We ran r2SCAN+rVV10 with HSE06 band edges on Fm-3m RbH(110) on R-3m Sb2Te3(0001) and found that its Ev(RbH) - Ev(Sb2Te3) is -0.280 eV and its Ec(RbH) - Ec(Sb2Te3) is 3.41 eV. When P2/c GdTaO4(010) on F-43m ZnS(110) is calculated with r2SCAN+rVV10 with HSE06 band edges (remark: 4f levels left out), the Ev(GdTaO4) - Ev(ZnS) is -2.26 eV and the Ec(GdTaO4) - Ec(ZnS) is -0.0584 eV.